First-principles data

Within PBE+D3(BJ), the neutral point defect H_i in BrClLi2 (P4/mmm, no. 123) (cell size N_atoms = 32) is found to have a computed maximum gap around the Fermi energy of 2.137 eV and a computed E_LUMO − E_HOMO of 2.008 eV.

Within HSE06@PBE, a neutral Si-on-Ge antisite (site 2 of 2) in Ge3SiO8 (P2/m) (48-atom cell) is found to have a computed maximum gap around the Fermi energy of 4.367 eV and a computed E_LUMO − E_HOMO of 4.367 eV.

The neutral point defect P_i in Al2AsP (R3m, no. 160) (+1.2% biaxial strain in the (0001) plane (cubic {111}), 28-atom supercell) was studied in r2SCANh (remark: doubtful), where its computed maximum gap around the Fermi energy equals 0.817 eV.

aluminum gallium zinc oxide (AlGaZnO4) (Imma, no. 74) was studied in PBE0, where its computed maximum gap around the Fermi energy equals 5.841 eV and its computed E_LUMO − E_HOMO equals 5.841 eV.